First-principles data

With RPBE, we obtain for Cl impurity at the Σ5 (210)[001] symmetric tilt grain boundary in face-centered cubic Cu (1 solute atom per 0.86 nm²) (remark: only its sign in r2SCAN was checked against measurements) a Rice-Wang change in the work of separation per solute atom (negative if embrittling) (solute at its most stable site on either fracture surface) of -2.70 eV.

With ωB97M-V/C-PCM//B3LYP-D4, we obtain for HF₂⁻ attack on the germanium model cluster Ge(GeH₃)F₂-H in water with cleavage of the Ge–H bond (3 extra explicit H2O, [etchant] = 1 M, associative pathway) (remark: this method missed its lab check; ωB97M-V's barriers for Ge and SiGe are far above those from measured etch rates) a Gibbs energy barrier at 25 °C (largest rise from the reactants or any minimum reached first) of 100.3 kJ/mol and a log10 of the Eyring rate per bond in s⁻¹ (25 °C, 1 mol/L of etchant) of -4.8.

With r2SCAN on r2SCAN+rVV10 geometries, we obtain for 2H-MoTe₂ (P63/mmc) substitutionally doped with rhenium to 5.4×10²⁰ cm⁻³ (4.17% of the molybdenum sites) (bulk layered crystal, periodic array of neutral dopants, at the undoped r2SCAN+rVV10 lattice, site symmetry mm2, no spin-orbit coupling) (remark: not checked against measurements; another form is close in energy, and other methods may prefer it) a magnetic moment per dopant of 1 μB, a magnetic moment on Re of 0.49 μB and a magnetic moment on Re's neighbors of 0.01 μB.

Calculations on gaseous Ga(EtCp)Me2 (name: (ethylcyclopentadienyl)dimethylgallium) with r2SCAN-D4//ωB97X-D3(BJ) (remark: not checked against measurements) yield a vertical ionization energy of 7.81 eV, an adiabatic ionization energy (the cation is rearranged) of 7.21 eV, an adiabatic electron affinity of 0.27 eV and an anion vertical detachment energy of 1.27 eV.